Simulation summary

Sr2ZnO3 (C2/c), (001) surface, 5.9 Å film by LDA (remark: doubtful: it includes the strain energy of another functional's geometry) → specific surface energy 1.2 J m⁻²
BiSbTe3 (P21/m), sheet, 2 layers by r²SCAN+D4 → CBM depth below vacuum 4.3 eV
ZrInSeS (R3m) by GGA-PBEsol → bulk modulus B0 43 GPa
Ba3In2Bi2Sb2 (Cm) by r²SCAN → D(E) averaged from about 0.4 eV below to about 0.4 eV above EF 0.193 states/eV per atom, alloy formation enthalpy from the C2/m parent compounds Ba3In2Bi4 and Ba3In2Sb4 2.287 meV atom⁻¹
V3WRu2(0 1 0) slab (Cmmm), film 19.1 angstroms in thickness by r²SCAN → vacuum work function 4.8 eV
antifluorite Na2Se, neutral sodium vacancy (VNa), 24 atoms/cell by TASK → total magnetization of the cell 1 Bohr magnetons, max. atomic spin moment ms 0.094 Bohr magnetons
La2PdCuGe2(11-20) slab (P-6m2), film 6.4 angstroms in thickness by LDA → vacuum work function 3.8 eV
BaMn3As3(0001) slab (P6_3/m), film 10.2 angstroms in thickness by PBEsol+DMFT → largest lasting magnetic moment of any d shell in the paramagnetic regime 1.151 Bohr magnetons, largest instantaneous d-electron local moment 2.276 Bohr magnetons, quasiparticle mass enhancement factor m*/mb 2.246